ordered In0.5Al0.5Sb (P-4m2), shear strain of +4.5% between the [001] and [110] directions | SCAN | min. optical phonon freq. at Γ (imag. as negative): 78.54 cm⁻¹
delta-WN (P-6m2), +0.8% uniaxial strain along [1-100] | GGA-PBE | min. optical phonon freq. at Γ (imag. as negative): 446.4 cm⁻¹
ordered Hf0.5Zr0.5O2 (Pban) | GGA-PBEsol | min. optical phonon freq. at Γ (imag. as negative): 94.32 cm⁻¹ | average high-frequency dielectric constant: 5.368 | n_avg (long-wavelength limit, mean over directions): 2.317
ZrIr4Hg (F-43m) | PET-OMat-S (machine-learned potential) | min. optical phonon freq. at Γ (imag. as negative): -72.46 cm⁻¹
3C-CSi (F-43m), -3% biaxial strain in (001), no Poisson relaxation | GGA-PBE | min. optical phonon freq. at Γ (imag. as negative): 825.7 cm⁻¹
Cl6CuK2Pb (Fm-3m) | SevenNet-0 (machine-learned potential) | min. optical phonon freq. at Γ (imag. as negative): -54.97 cm⁻¹
2H-S2Sn (P-3m1) | rev-vdW-DF2 | min. optical phonon freq. at Γ (imag. as negative): 185.9 cm⁻¹
C2GaNb (P6_3mc) | GGA-PBEsol | min. optical phonon freq. at Γ (imag. as negative): 71.43 cm⁻¹
rutile O2Sn, (001) biaxial strain, ε = +1% | PET-MAD-S 1.6 (machine-learned potential) | min. optical phonon freq. at Γ (imag. as negative): 112.1 cm⁻¹
AlCoIrNi (Pmmm) | GGA-PBEsol | min. optical phonon freq. at Γ (imag. as negative): 144.0 cm⁻¹
ordered AlP0.8As0.2 (I-4), -3% biaxial strain in (001), no Poisson relaxation | GGA-PBEsol | min. optical phonon freq. at Γ (imag. as negative): 127.3 cm⁻¹ | average high-frequency dielectric constant: 8.499 | n_avg (long-wavelength limit, mean over directions): 2.915
H2Mg2O3, freestanding sheet, biaxial in-plane strain ε = +1.5% | PET-OMat-S+D3(BJ) (machine-learned potential) | min. optical phonon freq. at Γ (imag. as negative): 136.8 cm⁻¹
InNaO4Sn (Pmc2_1) | SevenNet-l3i5 (machine-learned potential) | min. optical phonon freq. at Γ (imag. as negative): 64.80 cm⁻¹
ordered Sn0.5Ge0.5O2 (Cmmm), at 2.5 GPa | rigid-ion Morse (force field) | min. optical phonon freq. at Γ (imag. as negative): 172.2 cm⁻¹
trigonal Te (P3_121), +1.5% biaxial strain in (10-10), no Poisson relaxation | PET-OMAD-S (machine-learned potential) | min. optical phonon freq. at Γ (imag. as negative): 71.72 cm⁻¹
BiIO2Sr (Cmcm), uniaxially strained by -1% along [100] | GGA-PBEsol | min. optical phonon freq. at Γ (imag. as negative): 57.52 cm⁻¹